Computed values

According to r2SCAN, tetragonal In₂AsP (space group P4̄m2) (+2.4% biaxial strain in the (001) plane, other dimensions held) has an energy relative to the unstrained cell of 12.82 meV/atom and a mean in-plane stress, positive in tension of 2.997 GPa.
According to PET-OMAD-S (machine-learned potential), trigonal Al₃P₂As (space group P3m1) (-1.5% uniaxial strain along [1-100]) has an energy relative to the unstrained cell of 1.583 meV/atom and a uniaxial stress, positive in tension of -1.584 GPa.
At the LDA level, trigonal Be₂MgP₂ (space group P3̄m1) (-2.4% uniaxial strain along [11-20], other dimensions held) shows an energy relative to the unstrained cell of 5.488 meV/atom and a uniaxial stress, positive in tension of -5.394 GPa.
At the PET-OMat-S (machine-learned potential) level, tetragonal SnO₂ (space group I4/m) (+1.6% uniaxial strain along [001]) shows an energy relative to the unstrained cell of 2.689 meV/atom and a uniaxial stress, positive in tension of 3.389 GPa.
According to PET-OMAD-S (machine-learned potential), tetragonal TiHf₂SiO₈ (space group I4̄m2) (+3.6% shear strain between [110] and [001]) has an energy relative to the unstrained cell of 2.625 meV/atom and a shear stress of 2.099 GPa.
According to PBEsol, tetragonal Nb₂Hf₃O₁₀ (space group I4/mmm) (+2.4% biaxial strain in the (001) plane) (remark: doubtful: two programs disagree under PBEsol) has an energy relative to the unstrained cell of 21.61 meV/atom.
According to PBEsol, monoclinic YLaN₂ (space group C2/m) (+2.25% shear strain between [010] and [001]) has an energy relative to the unstrained cell of 2.373 meV/atom and a shear stress of 2.070 GPa.
At the PBEsol level, monoclinic In₂Cu₂S₃Se (space group C2) (+0.5% uniaxial strain along [010]) shows an energy relative to the unstrained cell of 0.073 meV/atom and a uniaxial stress, positive in tension of 0.212 GPa.
According to rigid-ion Morse (force field), tetragonal CoO (space group I4̄m2) (+1.2% shear strain between [110] and [001]) (remark: doubtful) has an energy relative to the unstrained cell of 0.333 meV/atom and a shear stress of 0.740 GPa.
According to r2SCAN, rhombohedral HfGe₄SiN₈ (space group R3m) (-1.6% biaxial strain in the (10-10) plane) has an energy relative to the unstrained cell of 8.244 meV/atom and a mean in-plane stress, positive in tension of -7.775 GPa.
According to PBEsol, Pb2ZrTiO6 (space group P4mm) (-1% uniaxial strain along [110]) has an energy relative to the unstrained cell of 0.727 meV/atom and a uniaxial stress, positive in tension of -1.684 GPa.
According to rev-vdW-DF2, monoclinic Ge₈SSe₇ (space group Pm) (-1.2% biaxial strain in the (001) plane) has an energy relative to the unstrained cell of 2.251 meV/atom and a mean in-plane stress, positive in tension of -1.244 GPa.
According to LDA, a sheet of SnS2 (+0.75% biaxial strain in its plane) has an energy relative to the unstrained cell of 1.143 meV/atom and a mean in-plane stress, positive in tension of 0.703 N/m.
According to LDA, monoclinic SnCSi₂O₈ (space group C2) (-2.25% biaxial strain in the (001) plane) (remark: doubtful: it includes the strain energy of another functional's geometry) has an energy relative to the unstrained cell of -6.801 meV/atom.
At the MACE-MPA-0 (machine-learned potential) level, SrMg3 (space group P63/mmc) (+1.5% biaxial strain in the (0001) plane) shows an energy relative to the unstrained cell of 1.354 meV/atom and a mean in-plane stress, positive in tension of 0.469 GPa.
According to rev-vdW-DF2, anatase (TiO₂) (+2.4% uniaxial strain along [001]) has an energy relative to the unstrained cell of 1.862 meV/atom and a uniaxial stress, positive in tension of 2.079 GPa.
At the PBE level, hexagonal Sn₃Ge₃N₈ (space group P6̄) (+1% biaxial strain in the (0001) plane) shows an energy relative to the unstrained cell of 1.995 meV/atom and a mean in-plane stress, positive in tension of 2.378 GPa.
According to PET-MAD-S 1.6 (machine-learned potential), Pb2SSe (space group R-3m) (-0.75% biaxial strain in the (0001) plane) has an energy relative to the unstrained cell of 0.633 meV/atom and a mean in-plane stress, positive in tension of -0.487 GPa.
At the MACE-MPA-0 (machine-learned potential) level, tetragonal WO₃ (space group P4/nmm) (-1.5% biaxial strain in the (100) plane) shows an energy relative to the unstrained cell of 5.052 meV/atom and a mean in-plane stress, positive in tension of -3.801 GPa.
According to PET-MAD-S 1.6 (machine-learned potential), PtNiAlAs (space group Pmn21) (+0.75% biaxial strain in the (001) plane) has an energy relative to the unstrained cell of 0.577 meV/atom and a mean in-plane stress, positive in tension of 0.830 GPa.
At the GFN1-xTB (tight binding) level, trigonal SnGe (space group P3m1) (-1% biaxial strain in the (0001) plane) shows an energy relative to the unstrained cell of 1.620 meV/atom and a mean in-plane stress, positive in tension of -0.750 GPa.
At the MACE-MPA-0 (machine-learned potential) level, rhombohedral Fe₂BiAlO₆ (space group R3) (+1.5% uniaxial strain along [0001], other dimensions held) shows an energy relative to the unstrained cell of 1.770 meV/atom and a uniaxial stress, positive in tension of 3.211 GPa.
At the PBE level, monoclinic Al₂Ga₃InP₆ (space group Pm) (+1% uniaxial strain along [010]) shows an energy relative to the unstrained cell of 0.796 meV/atom and a uniaxial stress, positive in tension of 1.161 GPa.
According to RPBE, orthorhombic PdLi₂O₂ (space group Immm) (+3% biaxial strain in the (100) plane, other dimensions held) has an energy relative to the unstrained cell of 10.10 meV/atom and a mean in-plane stress, positive in tension of 4.486 GPa.
At the PBEsol level, trigonal Ga₂InSc₃N₆ (space group P3m1) (-3.6% biaxial strain in the (0001) plane, other dimensions held) (remark: doubtful: two programs disagree under PBEsol) shows an energy relative to the unstrained cell of 51.20 meV/atom.
According to PBE, monoclinic GeSiN₂O (space group Cm) (+3% uniaxial strain along [010], other dimensions held) (remark: doubtful) has an energy relative to the unstrained cell of 8.739 meV/atom.
According to PET-OMat-S (machine-learned potential), tetragonal VTiO₄ (space group P4̄2₁m) (+2% uniaxial strain along [110], other dimensions held) has an energy relative to the unstrained cell of 5.514 meV/atom and a uniaxial stress, positive in tension of 8.173 GPa.
At the PET-OMAD-S (machine-learned potential) level, TaNbP2 (space group Imm2) (+1% biaxial strain in the (001) plane) shows an energy relative to the unstrained cell of 3.235 meV/atom and a mean in-plane stress, positive in tension of 3.367 GPa.
At the MACE-MPA-0 (machine-learned potential) level, rhombohedral WZr₄C₅ (space group R3̄m) (+1.5% uniaxial strain along [0001]) shows an energy relative to the unstrained cell of 3.914 meV/atom and a uniaxial stress, positive in tension of 6.567 GPa.
According to MACE-MPA-0 (machine-learned potential), NbWCN (space group P3m1) (+2.25% biaxial strain in the (0001) plane, other dimensions held) has an energy relative to the unstrained cell of 18.84 meV/atom and a mean in-plane stress, positive in tension of 11.70 GPa.
According to SevenNet-0 (machine-learned potential), trigonal CuPdCo (space group P3̄m1) (+0.75% biaxial strain in the (0001) plane) has an energy relative to the unstrained cell of 1.333 meV/atom and a mean in-plane stress, positive in tension of 2.115 GPa.
According to MACE-MPA-0 (machine-learned potential), GdZnPO (space group R-3m) (-0.5% uniaxial strain along [1-100]) has an energy relative to the unstrained cell of 0.186 meV/atom and a uniaxial stress, positive in tension of -0.695 GPa.